We ran r²SCAN+rVV10//rev-vdW-DF2 on the reaction AlHBr2* → AlBr2* + H* on Al-terminated D023-ZrAl3(110) (remark: the same calculation in rev-vdW-DF2 missed its lab check) and found that its E_TS − E_IS, with the adsorbed reactant as initial state is 0.38 eV and its E_TS relative to the gas-phase reactant is -2.14 eV.
We ran LAK on r²SCAN geometries on an In atom (with a share of the trapped electrons; neighbours O at 2.14, 2.22, 2.27, 2.30 and 2.43 Å; nearest metal Zn at 2.68 Å; 1.85 Å from the defect) at an O vacancy (charge 0; the missing O was bonded to 1 In and 2 Zn; nearest metals Zn at 1.6 Å, Zn at 1.6 Å, In at 1.8 Å, In at 3.1 Å and In at 3.6 Å) in indium zinc oxide (amorphous, 5 In per 1 Zn) (remark: such values missed their lab check, which had only other elements; a learned potential made the glass) and found that its QCC C_Q for In-115 is -263 MHz and its asymmetry η_Q of the quadrupole coupling tensor is 0.23.
We ran r2SCAN meta-GGA on an O atom (neighbours Ga at 1.83 Å (which has 4 O), Zn at 2.00 Å (4 O), In at 2.11 Å (5 O); 2.72 Å from the defect) at an O vacancy (charge 0; the missing O was bonded to 2 In and 2 Zn; nearest metals Zn at 1.8 Å, In at 1.9 Å, Zn at 2.1 Å, In at 2.4 Å and Ga at 3.4 Å) in amorphous phase of In-Ga-Zn-O with 4:2:3 cation stoichiometry (remark: such values missed their lab check; a learned potential made the glass) and found that its ¹⁷O quadrupole coupling C_Q (eQV_zz/h) is 3.22 MHz and its asymmetry η_Q of the quadrupole coupling tensor is 0.31.
When the splitting of Ti(CH3)Cl3* into TiCl3* and CH3* on the aluminum-terminated (110) face of Al3Ti already carrying 17.1 adsorbed hydrogen atoms per square nanometer (1.4 nm² cell) is calculated with rev-vdW-DF2 (remark: this method missed its lab check on clean surfaces' barriers; the saddle has no imaginary mode on a rigid slab; the layer rearranges into a higher form than its reference, and a lower one may exist; the search may have missed a lower arrangement of the layer; any barrier to entering the layer is left out), the E_TS relative to the gas-phase reactant is -0.80 eV.
When a shorted capacitor of wurtzite Al0.86Sc0.14N (0001) between N-ended NbN(111) electrodes (8 cation planes thick, ordered alloy with zigzag chains of the rarer cation, rock-salt NbN strained to fit the film, single domain, planes counted from the interface that the polarization points away from) is calculated with r²SCAN+rVV10 (remark: not checked against measurements; an electrode reconstructed; an interface reacted), the avg. cation Bader charge, cation plane no. 1 is 2.32 e, the avg. cation Bader charge, cation plane no. 2 is 2.32 e, the avg. cation Bader charge, cation plane no. 3 is 2.32 e, the avg. cation Bader charge, cation plane no. 4 is 2.32 e, the avg. cation Bader charge, cation plane no. 5 is 2.32 e and the avg. cation Bader charge, cation plane no. 6 is 2.32 e.
When SiHCl3* dissociating to SiCl3* + H* on Ni/Si-terminated NiSi(111) at 1.3 iPr-amd/nm² (1.54 nm² cell, iPr-amd: N,N'-diisopropylacetamidinate) is calculated with optB88-vdW//rev-vdW-DF2 (remark: the same calculation in rev-vdW-DF2 missed its lab check on clean surfaces' barriers; the layer rearranges into a higher form than its reference, and a lower one may exist; the clean surface's cell may differ in width), the change in apparent activation energy relative to the clean surface, both measured from the gas phase is 0.08 eV.
When Mg on Al's site next to Zn on Al's site in wurtzite AlN (P63mc) (charge -1, spin 1/2, about Cs symmetry, nucleus: Zn with 4 N at 1.97 to 2.11 Å, part of the defect, 2.11 Å from the atom with the most spin) is calculated with PBEsol on HSE06 geometries, the quadrupole coupling constant of ⁶⁷Zn is 33.5 MHz and the ∫(ρ↑ − ρ↓) dV over the atom's Voronoi cell is 0.065 electrons.
We ran r²SCAN+rVV10 on the reaction O(g) → O(surface) on cubic-phase TaN (100) surface, bare before adsorption, with 10.4 × 10¹⁴ O atoms/cm² adsorbed (0.77 nm² cell) (remark: not checked against measurements; a lower structure may exist; a rebuilt layer, which a real surface needn't reach; r2SCAN+rVV10's magnetism here may be an artefact; the slab may be too thin; the starting surface has a lower form) and found that its mean ΔE_rxn from zero up to this coverage is -7.39 eV.
We ran transition-state theory on rev-vdW-DF2//r²SCAN+rVV10 on the etch step (*O)3SiF + HF(g) → (*O)2SiF2 + *OH (HF breaking the Si-O back bond, with a neighbouring group of the surface as the proton's relay) on α-cristobalite SiO2(101) with 4.9 NH2 per nm² (1.63 nm² cell) (remark: r2SCAN+rVV10 missed its lab check on barriers; the surface is metastable, as it has a lower form) and found that its log₁₀[r(1 Torr, 25 °C)/s⁻¹] for reaction from the gas phase (r per free site) is -5.8, its log₁₀[r(1 Torr, 250 °C)/s⁻¹] for reaction from the gas phase (r per free site) is -2.4, its log₁₀[r(1 Torr, 600 °C)/s⁻¹] for reaction from the gas phase (r per free site) is -0.5, its log10(k/s⁻¹) for barrier crossing from the adsorbed state at 25 °C is -5.7, its log10(k/s⁻¹) for barrier crossing from the adsorbed state at 250 °C is 2.0 and its log10(k/s⁻¹) for barrier crossing from the adsorbed state at 600 °C is 6.1.
When a Mn atom occupying a Ga lattice site adjacent to a B atom occupying a Ga lattice site in wurtzite GaN (charge +2, Cs symmetry) is calculated with PBEsol at r²SCAN's lattice, the average distance between the defect B atom and 3 neighboring N atoms is 1.534 Å.
When an O atom (in C5H7O2; bonded to C, and to Ir of the surface; O-C 1.25 Å, O-surface Ir 2.14 Å) of the adsorbed product of the step Cu(acac)2 → Cu(acac)* + acac* on pristine iridium (111) substrate (coverage 0.98 per nm²) is calculated with r²SCAN+rVV10 (remark: the product may have lower forms), the z − z(top heavy atom of the adsorbate-free surface) is 2.2 Å.
When an O atom (bonded to 1 In and 3 Zn; 3.91 Å from the defect) at an O vacancy holding two H (charge +2; as one H on metal and a hydroxyl; the missing O was bonded to 3 In and 1 Zn; nearest metals Zn at 1.8 Å, In at 2.2 Å, In at 2.3 Å, In at 2.8 Å and In at 3.0 Å) in indium zinc oxide (amorphous, 1 In per 1 Zn) is calculated with LAK on r²SCAN geometries (remark: such values missed their lab check; a learned potential made the glass), the ¹⁷O quadrupole coupling C_Q (eQV_zz/h) is -2.70 MHz.
We ran PBEsol on r²SCAN+rVV10 geometries on a rock-salt SrO supercell with 1 of its 16 Sr atoms replaced by Mg (stress-free, space group R3m, pseudocubic axes a ≤ b ≤ c) (remark: not checked against measurements) and found that its mean Z*_aa(Sr) is 2.44 e, its average Z*_bb(Sr) is 2.44 e, its mean strontium Born dynamical charge along c is 2.44 e, its mean Z*_aa(Mg) is 2.10 e, its average Z*_bb(Mg) is 2.10 e and its mean magnesium Born dynamical charge along c is 2.10 e.
When aqueous-phase Sn–O bond breaking by the OH⁻ anion in tin silicate modeled by the SnF3-OSi(OH)3 cluster (3 further explicit waters, etchant at 1 mol/L, hydrolysis) is calculated with ωB97M-V/SMD//B3LYP-D4 (remark: this method missed its lab check; the metal has fewer neighbors than in many solids, so may react far more easily than its film; the metal may hold too few waters; ωB97M-V's barriers on metals are below measured ones; forms with a further bridge, which can be much lower, were left out), the in vacuo electronic energy contribution to the free energy of activation at 25 °C is 3.5 kJ/mol, the continuum solvation contribution to the Gibbs energy of activation at 25 °C is 52.2 kJ/mol, the zero-point vibrational energy (ZPVE) contribution to the Gibbs energy of activation at 25 °C is -2.0 kJ/mol, the thermal enthalpy contribution to the Gibbs free energy of activation at 25 °C is -1.2 kJ/mol and the −TΔS‡ at 25 °C is 0.6 kJ/mol.
We ran HSE06 hybrid DFT on C on O's site next to La on Hf's site in monoclinic HfO2 (P21/c) (charge -2, spin 1/2, on the O site with 4 Hf at a mean 2.20 Å, about C1 symmetry, nucleus: O with 3 Hf at 2.03 to 2.10 Å, 2.84 Å from the atom with the most spin) and found that its spin-up minus spin-down p occupation in the atom's PAW sphere is 0.008 electrons.
When a single adatom of P on a one-layer-thick WSe2 sheet is calculated with HSE06+D3(BJ)//r²SCAN+rVV10 (remark: not checked against measurements), the energy change on adsorbing an isolated atom on the surface (negative if bound) is -0.525 eV.
When ZrO2 + 6.25 at.% Ce (cation basis), orthorhombic Pbca, antipolar (clamped to the polar phase's (001) plane at +2% biaxial strain, in its own lowest orientation, one quasi-random Zr30Ce2O64 cell) is calculated with r²SCAN+rVV10, the average Bader charge of Ce is 2.41 e, the average Bader charge of Zr is 2.69 e and the average Bader charge of O is -1.34 e.
We ran HSE06 hybrid DFT on substitutional Se adjacent to substitutional Ge in Si-I (charge +1, spin 1/2, about C3v symmetry, nucleus: Si with 4 Si at 2.35 to 2.36 Å, 7.93 Å from the atom with the most spin, mean of 3 alike) (remark: probably depends on the cell's size; the isotropic part lacks core polarization) and found that its isotropic hyperfine constant a(²⁹Si) is -10.2 MHz and its silicon-29 dipolar hyperfine coupling constant (A∥ − A_iso)/2 is -0.56 MHz.
We ran r²SCAN+rVV10 on the reaction Se-Se + HCl → Se-Cl + H-Se of one molecule with one Se-Se bond in GeSe2 (amorphous) (at one 2.34 Å bond picked for a low transition state and for a low product, with the attacked Se bonded to 1 Se and 1 Ge, and the leaving Se to 1 Se and 1 Ge at an angle of 101° to the bond, in the product) (remark: a learned potential made the glass; the attacked bond doesn't fully break) and found that its distance between the attacked and leaving Se atoms is 2.83 Å, its Se–Cl_mol distance at the attacked Se is 2.30 Å, its interatomic distance between the reacting molecule's Cl and the migrating H is 5.36 Å and its separation between the departing selenium and the hydrogen being transferred is 1.48 Å.
We ran optB86b-vdW on r²SCAN geometries on Cd diffusing by the vacancy mechanism in NiAl (#221) (on Ni's site, paired with a vacancy of Ni) (remark: the same calculation in r2SCAN missed its lab check; an upper bound) and found that its activation energy of diffusion at a fixed vacancy concentration is 2.37 eV.
We ran r2SCAN meta-GGA on an O atom (neighbours Ga at 1.89 Å (which has 4 O), Zn at 1.97 Å (4 O), Zn at 2.06 Å (4 O), Zn at 2.08 Å (3 O); 2.61 Å from the defect) at an O vacancy holding one H (charge -1; as H on metal; the missing O was bonded to 2 Ga and 2 Zn; nearest metals Zn at 1.3 Å, Ga at 1.9 Å, Ga at 2.4 Å, Zn at 2.5 Å and Zn at 2.9 Å) in amorphous phase of In-Ga-Zn-O with 1:1:4 cation stoichiometry (remark: such values missed their lab check; a learned potential made the glass; metals trap two of the electrons, and in HSE06 such forms are almost never as stable as charge +1) and found that its ¹⁷O quadrupole coupling C_Q (eQV_zz/h) is 2.47 MHz and its asymmetry η_Q of the quadrupole coupling tensor is 0.51.
We ran LAK on r²SCAN geometries on an In atom (bonded to 6 O at 2.10 to 2.33 Å) in amorphous phase of In-Ga-Zn-O with 2:1:2 cation stoichiometry (defect-free, quenched sample 7) (remark: such values missed their lab check, which had only other elements; a learned potential made the glass) and found that its QCC C_Q for In-115 is -217 MHz.
When N substituting for O near the a-Al2O3/a-InGaZnO4 interface (1.4 Å into the amorphous Al2O3 from interface 2, at a site bonded to 3 Al) is calculated with TASK (remark: one site in one model; includes a wider rearrangement of the stack; not converged with the cell's size; an unsure charge correction; the same calculation in HSE06 missed its lab check), the U_eff (q = +4) is 1.68 eV and the U_eff (q = +3) is -1.14 eV.
When Sb diffusing by the vacancy mechanism in Ru (#194) (on Ru's site, paired with a vacancy of Ru) is calculated with PBEsol on r²SCAN geometries (remark: not checked against measurements), the barrier to migration parallel to the (001) plane is 2.60 eV, the upper bound on the migration barrier for three-dimensional diffusion is 2.62 eV, the maximum saddle-point energy of the dopant-moving jumps, with the lowest dopant–vacancy pair as zero is 0.88 eV and the impurity–vacancy binding energy (positive if attractive) is 0.71 eV.